First-principles data

Formula  Case  Method  Remark  Quadrupole coupling C_Q of ²H [MHz]  Field-gradient asymmetry η
low-density amorphous structure of InGaZnO₄ at 4.75 grams per cubic centimetre  H atom (neighbours Zn at 1.67 Å (which has 3 O), In at 2.12 Å (4 O); nearest O at 2.61 and 2.64 Å) at interstitial H (charge -1; as H on metal; nearest metals Zn at 1.7 Å, In at 2.1 Å, Zn at 2.9 Å, In at 2.9 Å and Ga at 3.3 Å)  DFT-r2SCAN  such values missed their lab check, which had only other elements; a learned potential made the glass; usually not the lowest form at this charge  0.046  0.33